optB88-vdW//rev-vdW-DF2 gives the decomposition of surface-bound SiI₂(CH₃)₂ to surface-bound SiI(CH₃)₂ and iodine adatom on Mo(110) (remark: the same calculation in rev-vdW-DF2 missed its lab check; it probably has a faster way to split; further bonds break past the saddle) a transition-state energy relative to the adsorbed reactant of 0.02 eV and an apparent activation barrier, referenced to the gas-phase reactant of -1.49 eV.

r2SCAN+rVV10//rev-vdW-DF2 predicts that the decomposition of surface-bound CH₂CCHCH to surface-bound CHCHCCH and hydrogen adatom on Rh(111) (remark: the same calculation in rev-vdW-DF2 missed its lab check; the slab's lower magnetic state isn't used) has a transition-state energy relative to the adsorbed reactant of 0.55 eV.

RPBE//rev-vdW-DF2 gives *TaI₃ → *TaI₂ + *I on Al₃Ta(110) (Al-terminated) a transition-state energy relative to the adsorbed reactant of 0.31 eV.

RPBE//rev-vdW-DF2 predicts that the reaction Ru(CH2CHCHCH2)(PhEt)* → Ru(cyclo[C(CHCH3)CHCHCHCHCH])(CH2CHCHCH2)* + H* on Ru(0001) precovered with 3.8 NH per nm² (1.59 nm² cell, PhEt: ethylbenzene) (remark: the reactant is unbound in this method, so this means little) has a transition-state energy relative to the adsorbed reactant of 0.21 eV.

rev-vdW-DF2 predicts that loss of one N atom from adsorbed CH₃N to the surface, forming CH₃* and N*, on Al-terminated CuAl₂(001) (θ phase) (remark: this method missed its lab check) has a transition-state energy relative to the adsorbed reactant of 1.74 eV.

rev-vdW-DF2 gives CCHCO* → CHC* + CO* on Co(0001) (remark: this method missed its lab check) a transition-state energy relative to the adsorbed reactant of 0.52 eV.

rev-vdW-DF2 predicts that the reaction Ni(iPr-amd)2* → Ni(CH3CH(CH3)NC(CH2)NCH(CH3)CH3)(iPr-amd)* + H* on Ni/Si-terminated NiSi(111) (iPr-amd: N,N'-diisopropylacetamidinate) (remark: this method missed its lab check) has a transition-state energy relative to the adsorbed reactant of 1.15 eV and an apparent activation barrier, referenced to the gas-phase reactant of -2.42 eV.

r2SCAN+rVV10//rev-vdW-DF2 gives the reaction CH3NC(CH3)(O)NCH3* → Me-amd* + O* on Ir(111) (Me-amd: N,N'-dimethylacetamidinate) (remark: the same calculation in rev-vdW-DF2 missed its lab check) a transition-state energy relative to the adsorbed reactant of 0.44 eV.

RPBE//rev-vdW-DF2 gives the reaction Ti(N(CH3)2)2Cl2* → Ti(CH3NCH2)(N(CH3)2)Cl2* + H* on Si-terminated C54-TiSi2(111) (remark: the barrier may be too low, as DFT didn't follow the whole path; the reactant is unbound in this method, so this means little) a transition-state energy relative to the adsorbed reactant of 1.34 eV.

optB88-vdW//rev-vdW-DF2 predicts that the dissociation of adsorbed CH₃CHCH₂ into adsorbed CH₃CHCH and H on the Hf/N-terminated HfN(100) surface (remark: the same calculation in rev-vdW-DF2 missed its lab check; the program warned about an electronic state) has a transition-state energy relative to the adsorbed reactant of 0.99 eV and an apparent activation barrier, referenced to the gas-phase reactant of -0.13 eV.

RPBE//rev-vdW-DF2 gives the reaction C2* → 2 C* on Si-terminated hexagonal MoSi2(10-11) (remark: the surface itself rearranges; a lower path, on which other bonds change too, may exist) a transition-state energy relative to the adsorbed reactant of 2.08 eV.

optB88-vdW//rev-vdW-DF2 predicts that RhH(PF₃)₄* → RhH(PF₃)₃* + PF₃* over the Si-terminated (011) facet of RhSi (MnP-type structure, b < a < c) (remark: the same calculation in rev-vdW-DF2 missed its lab check) has a transition-state energy relative to the adsorbed reactant of 0.48 eV and an apparent activation barrier, referenced to the gas-phase reactant of -0.38 eV.